{"compound": "(110) CuNbRu₂Ta₂ surface", "space_group": "P4mm, no. 99", "system": "6.4-Å-thick slab", "method": "DFT (r2SCAN)", "E_surf [J/m2]": 2.3}
{"compound": "(100) Ba₂HgSb₂ surface", "space_group": "Cmc2₁, no. 36", "system": "9.7-Å-thick slab", "method": "hybrid DFT (HSE06)", "calculated direct band gap [eV]": 1.348}
{"compound": "SbZr", "space_group": "Cmcm, no. 63", "system": "neutral Zr-site vacancy (V_Zr) (10-fold site), Sb-rich environment, 36 atoms per supercell", "method": "DFT-PBEsol", "formation enthalpy [eV]": 1.7}
{"compound": "chalcopyrite As₂SnZn", "system": "Te-for-Zn substitution (Te_Zn), 1 of 8 replaced", "method": "PBEsol+U", "remark": "doubtful", "cell spin magnetic moment [μ_B]": 0.369, "highest spin magnetic moment among all atomic sites [μ_B]": 0.068}
{"compound": "ordered CdSe₀.₇₅Te₀.₂₅", "space_group": "Amm2, no. 38", "system": "neutral Cd-site vacancy (V_Cd) (next to 4 Se), supercell size: 32 atoms", "method": "hybrid DFT (HSE06)", "remark": "doubtful", "cell spin magnetic moment [μ_B]": 0.499, "highest spin magnetic moment among all atomic sites [μ_B]": 0.138}
{"compound": "Sn3O4", "space_group": "Pbam", "system": "(100) surface, 14.6 Å film", "method": "vdW-DF-C09", "valence band maximum below the vacuum level [eV]": 5.4}
{"compound": "Ag₅Al₄Cu", "space_group": "Pm, no. 6", "system": "Zn-for-Ag substitution (Zn_Ag) (site 4 of 5), 1 of 20 replaced", "method": "DFT-PBEsol", "N(E) within ~0.4 eV of EF [states/eV per atom]": 0.257}
{"compound": "La2Sn2O7", "space_group": "Fd-3m", "system": "Lu substituting for La, 1 in 8", "method": "PET-MAD-S 1.6 (machine-learned potential)", "substitution energy [eV]": 0.2}
{"compound": "(001) gamma-MnO₂ surface", "space_group": "C2/m, no. 12", "system": "10.5-Å-thick slab", "method": "DFT (r2SCAN)", "remark": "not the ground state", "total magnetic moment per atom [μ_B/atom]": 1.0}
{"compound": "ordered Ga₀.₄Al₀.₆P₀.₅Sb₀.₅", "space_group": "P1, no. 1", "system": "neutral Sb-site vacancy (V_Sb) (site 3 of 5), supercell size: 40 atoms", "method": "DFT-PBEsol", "calculated electronic gap between occupied and empty levels [eV]": 0.000}
{"compound": "Pt₃VZn₂", "system": "(110) slab, film thickness ca. 8 Å, Miller indices {110} in the underlying tetragonal lattice, Ni substitution at the outermost Pt positions", "method": "DFT (r2SCAN)", "remark": "doubtful", "E_vac − EF [eV]": 4.3}
{"compound": "MnNa₂O₇P₂", "space_group": "P-1, no. 2", "system": "Cd-for-Na substitution (Cd_Na) (5-fold site), 1 of 8 replaced", "method": "DFT (LDA)", "remark": "doubtful: the moment doesn't fit the electron count, so bands are partly filled on this k-mesh", "cell spin magnetic moment [μ_B]": 20.05, "highest spin magnetic moment among all atomic sites [μ_B]": 4.828}
{"compound": "C₂HfW₂", "space_group": "R-3m, no. 166", "system": "neutral antisite W on the Hf sublattice (W_Hf), vs. pure elements, 35 atoms/cell", "method": "PET-OMat-S (machine-learned potential)", "formation enthalpy [eV]": 2.4}
{"compound": "Ti2Ta", "space_group": "P6/mmm", "system": "(10-11) surface, 4.5 Å film", "method": "r²SCAN+SOC", "remark": "doubtful: a label or description may not fit the structure that was computed", "E_vac − EF [eV]": 4.4}
{"compound": "CuGaO₆Sn₂", "space_group": "R3, no. 146", "method": "DFT-PBEsol", "N(E) within ~0.4 eV of EF [states/eV per atom]": 0.604}
{"compound": "GeHgTe₄Zn", "space_group": "C2, no. 5", "method": "PET-OMAD-S (machine-learned potential)", "excess enthalpy over a mechanical mixture of I-4 Hg₂GeTe₄ and I-4 Zn₂GeTe₄ [meV/atom]": 11.31}